DFT results

1. La<sub>2</sub>ScIn<sub>3</sub> in P4/mmm, No. 123: DFT (r2SCAN) abs. cross section per particle volume (small sphere in water, 400–700 nm) 18 μm²/μm³, abs. cross section per particle volume (small sphere in water, 700–1350 nm) 4.5 μm²/μm³
2. SrAu<sub>6</sub>Sn<sub>2</sub> in P4/mmm, No. 123: DFT (r2SCAN) abs. cross section per particle volume (small sphere in water, 400–700 nm) 16 μm²/μm³, abs. cross section per particle volume (small sphere in water, 700–1350 nm) 5.2 μm²/μm³
3. Ti2C in P-3m1: DFT (r2SCAN) abs. cross section per particle volume (small sphere in water, 400–700 nm) 13 μm²/μm³, abs. cross section per particle volume (small sphere in water, 700–1350 nm) 7.4 μm²/μm³
4. AgAsSeS in Pm, No. 6: DFT (r2SCAN) abs. cross section per particle volume (small sphere in water, 400–700 nm) 11 μm²/μm³, abs. cross section per particle volume (small sphere in water, 700–1350 nm) 3.2 μm²/μm³
5. LiRh2Ga in Fm-3m: DFT (r2SCAN) abs. cross section per particle volume (small sphere in water, 400–700 nm) 23 μm²/μm³, abs. cross section per particle volume (small sphere in water, 700–1350 nm) 4.4 μm²/μm³
6. Rh<sub>5</sub>AgGa<sub>4</sub> in P4/mmm, No. 123: DFT (r2SCAN) abs. cross section per particle volume (small sphere in water, 400–700 nm) 16 μm²/μm³, abs. cross section per particle volume (small sphere in water, 700–1350 nm) 6.0 μm²/μm³
7. Ce<sub>2</sub>Rh<sub>3</sub>Be in R-3m, No. 166: DFT (r2SCAN) abs. cross section per particle volume (small sphere in water, 400–700 nm) 9.7 μm²/μm³, abs. cross section per particle volume (small sphere in water, 700–1350 nm) 3.5 μm²/μm³
8. Ca<sub>3</sub>NiSn<sub>4</sub> in Pmmn, No. 59: DFT (r2SCAN) abs. cross section per particle volume (small sphere in water, 400–700 nm) 16 μm²/μm³, abs. cross section per particle volume (small sphere in water, 700–1350 nm) 6.5 μm²/μm³
9. Ca<sub>2</sub>FeZnN in P4/mmm, No. 123: DFT (r2SCAN) abs. cross section per particle volume (small sphere in water, 400–700 nm) 27 μm²/μm³, abs. cross section per particle volume (small sphere in water, 700–1350 nm) 11 μm²/μm³
10. CoPt<sub>4</sub>Be in P4/mmm, No. 123: DFT (r2SCAN) abs. cross section per particle volume (small sphere in water, 400–700 nm) 14 μm²/μm³, abs. cross section per particle volume (small sphere in water, 700–1350 nm) 3.3 μm²/μm³
11. Ba<sub>2</sub>AgAuP<sub>2</sub> in P-6m2, No. 187: r2SCAN+rVV10 abs. cross section per particle volume (small sphere in water, 400–700 nm) 12 μm²/μm³, abs. cross section per particle volume (small sphere in water, 700–1350 nm) 1.7 μm²/μm³
12. Y<sub>3</sub>AgGa<sub>2</sub> in P4/mmm, No. 123: DFT (r2SCAN) abs. cross section per particle volume (small sphere in water, 400–700 nm) 15 μm²/μm³, abs. cross section per particle volume (small sphere in water, 700–1350 nm) 4.0 μm²/μm³